Formula	Symmetry	Case	measured	Theory	Computed E$_g$ [eV]
RbAg$_2$SbS$_4$	P3$_2$21, no. 154	geometry from r2SCAN plus rVV10 nonlocal correlation	-	HSE06	1.73
Pb$_5$Ge$_3$O$_{11}$	P3, no. 143	-	band gap 3.2 eV (single crystal, approximate)	HSEsol	3.51
CaC2-type SrC$_2$	-	-	-	r²SCAN	2.00
YCl$_3$	C2/m, no. 12	-	-	r2SCAN0	7.31
rhombohedral Bi$_2$Te$_3$	-	-	band gap 0.13 eV (tetradymite-type, 300 K)	PBE0	1.68
tetragonal PbTiO$_3$	P4mm, no. 99	-	-	HSEsol	2.92
KZn4(BO3)3	P2/c	on the r2SCAN structure	-	PBEsol with ACBN0's U's	4.85
zinc-blende CuCl	-	-	band gap 3.39 eV (low temperature, exciton energy plus binding energy, exciton spectroscopy)	r2SCAN0	3.35